According to PBEsol, the (11-20) surface of CoSe (P63/mmc) (3.5 Å film) has a surface energy γ of 0.16 J/m².
According to PBEsol, a film, in (100) orientation, of TaW (ca. 10 Å thick, outermost tantalum exchanged for niobium) has a mean nearest-neighbor separation of 2.694 Å, a thickness d from the bottommost to the topmost atom of 7.940 Å and a first-neighbor distance from a substitutional site to the film's host atoms of 2.725 Å.
At the r2SCAN level, MgZn$_{4}$S$_{2}$O$_{3}$ (Cm) shows an average distance d$_{avg}$ from O to the 4 nearest atoms of 2.008 Å and an average distance d$_{avg}$ from S to the 4 nearest atoms of 2.314 Å.
According to PBEsol, a two-dimensional crystal of C$_{4}$AsP$_{3}$Te$_{2}$ has a mean nearest-neighbor separation of 1.976 Å, a thickness d from the bottommost to the topmost atom of 6.455 Å, an a-axis lattice constant of 3.024 Å, a b of 5.226 Å, an average distance d$_{avg}$ from As to the 3 nearest atoms of 2.010 Å and an average distance d$_{avg}$ from P to the 3 nearest atoms of 1.881 Å.
According to RPBE, a neutral La vacancy in LaH2F (P6/mmm) (32-atom cell) (remark: doubtful) has a cell spin magnetic moment of 0.491 Bohr magnetons and a maximum site-projected spin moment of 0.052 Bohr magnetons.
According to PBE, the ordered MoAs$_{0.5}$P$_{0.5}$(010) surface (Pmc2$_{1}$) (6.4 Å thick film) has a N(E) within ~0.2 eV of E$_{F}$ of 0.694 states/eV per atom.
At the PBEsol level, the ordered Zr$_{0.5}$Ti$_{0.5}$O$_{2}$(100) surface (Pmma) (5.8 Å thick film) shows a VBM depth below vacuum of 6.45 eV.
At the r2SCAN level, a substitutional Se impurity at the Br site in a sheet of Y$_{2}$C$_{2}$IBr (substitution level 1/4) shows a N(E) within ~0.4 eV of E$_{F}$ of 0.227 states/eV per atom.
According to PBE, the (100) surface of YCrO3 (Pnma) (8.4 Å film) (remark: not the ground state) has an electron affinity χ of 3.55 eV.
At the PBE level, MgZnO2 (P-4m2) shows a crystal density of 4.117 g/cc, a mean nearest-neighbor separation of 1.991 Å, an average distance d$_{avg}$ from Zn to the 4 nearest atoms of 2.011 Å and an average distance d$_{avg}$ from Mg to the 4 nearest atoms of 1.985 Å.
At the RPBE level, N substituting for O in RuO2 (P42/mnm) (1 in 16) (remark: doubtful: the average over energy may be far from the value at the Fermi level itself, and can even change the other way) shows a N(E) within ~0.4 eV of E$_{F}$ of 0.647 states/eV per atom.
At the PBEsol level, the NiFe(11$\bar{2}$0) surface (P$\bar{6}$m2) (7.4 Å thick film) (remark: doubtful) shows an electron spin polarization in an energy window around E$_{F}$ of -67.87 %.
At the PBE level, the CsLiCrO$_{4}$(110) surface (F$\bar{4}$3m) (8.7 Å thick film) (remark: doubtful) shows a VBM depth below vacuum of 6.32 eV.
At the LDA level, the MnCoAs(100) surface (Pmm2) (5.3 Å thick film) shows a N(E) within ~0.2 eV of E$_{F}$ of 0.951 states/eV per atom, an electron spin polarization in an energy window around E$_{F}$ of -38.30 % and a maximum site-projected spin moment of 3.663 Bohr magnetons.
According to r2SCAN, the (101) surface of LuBa2Cu3O6 (P4/mmm) (3.6 Å film) has a calculated band gap E$_{g}$ of 0.00 eV.
At the PBE level, the TiO$_{2}$(010) surface (Pnma) (9.4 Å thick film) shows a surface energy γ of 0.48 J/m². Experiment gives TiO2 (rutile, P42/mnm) a mean surface energy of 2.2 J/m² (calorimetry).
According to PBEsol, the SrCu$_{2}$O$_{3}$(100) surface (Cmmm) (7.8 Å thick film) (remark: doubtful: the gap is so narrow that the bands may be crossed or inverted) has a calculated band gap E$_{g}$ of 0.02 eV.
According to PBEsol, a neutral vacancy on the Ga sublattice in Ga$_{2}$AlAs$_{2}$P (I$\bar{4}$m2) (30-atom supercell, referenced to the pure elements) (remark: doubtful: it includes the strain energy of another functional's geometry) has an E$_{form}$ of 4.10 eV.
At the LDA level, the RuCoNiCu(100) surface (I$\bar{4}$m2) (5.3 Å thick film) shows a N(E) within ~0.2 eV of E$_{F}$ of 1.859 states/eV per atom.
At the Stillinger-Weber (force field) level, Cd$_{3}$Hg$_{3}$S$_{3}$TeSe$_{2}$ (P31m) shows an atomic volume of 27.2 A^3/atom.
According to HSE06+D3(BJ), the wurtzite CdSe(10$\bar{1}$0) surface (3.8 Å thick film) has an electron affinity χ of 3.59 eV. In the lab, CdSe (wurtzite, P63mc) shows an electron affinity of 4.95 eV (300 K).
At the PBEsol level, a substitutional As impurity at the Te site (site 3 of 3) in a sheet of ordered AlTe$_{0.5}$Se$_{0.5}$ (11.1% As doping) shows an electron affinity χ of 5.09 eV.
At the r2SCAN level, ordered In0.25Ga0.25Al1.5BAs3 (P1, no. 1) (remark: doubtful: it includes the strain energy of another functional's geometry) shows a ΔH$_{mix}$ relative to GaAl$_{3}$B$_{2}$As$_{6}$ (Cm) and InAl$_{3}$B$_{2}$As$_{6}$ (Cm) of 1.217 meV/atom.
At the r²SCAN+rVV10 level, the FeRu(001) surface (Fd$\bar{3}$m) (7.3 Å thick film) (remark: not the ground state; doubtful) shows a N(E) within ~0.2 eV of E$_{F}$ of 1.264 states/eV per atom.
At the PBE level, the PtNiGeSi(010) surface (P2$_{1}$/m) (5.3 Å thick film) shows a N(E) within ~0.2 eV of E$_{F}$ of 0.517 states/eV per atom.
At the PBE level, B$_{2}$PN (P4/mmm) shows an atomic volume of 8.2 A^3/atom.
According to PET-OMat-S (machine-learned potential), a neutral C vacancy in MgCNi3 (Pm-3m) (35-atom cell, from the pure elements) has an E$_{form}$ of -0.24 eV.
According to LDA, a two-dimensional crystal of ordered W$_{0.5}$Mo$_{0.5}$S$_{2}$ (Cm) (number of layers: 1) (remark: doubtful: it includes the strain energy of another functional's geometry) has an E$_{form}$ of -1.02 eV per atom.
According to PBE, the Cu$_{2}$Al$_{3}$(10$\bar{1}$1) surface (R$\bar{3}$m) (4.9 Å thick film) has a surface energy γ of 1.06 J/m².
At the HSE06@PBE level, a two-dimensional crystal of HfO$_{2}$ (P$\bar{3}$m1) (2L) shows a VBM depth below vacuum of 9.10 eV.
At the PBEsol level, the ordered Sn$_{0.5}$Ge$_{0.5}$N(010) surface (Ima2) (3.8 Å thick film) shows a surface energy γ of 1.23 J/m².
According to HSE06, the 4H-Ge(0001) surface (P6$_{3}$/mmc) (slab thickness 19.7 Å, H-passivated) has a VBM depth below vacuum of 4.56 eV.